[HSE06] Si(CN2)2 (Pn-3m): electronic permittivity = 2.43, refractive index = 1.56, birefringence = 0.000, reflectance below the gap = 0.048, electronic polarisability = 11.3 Å³ per formula unit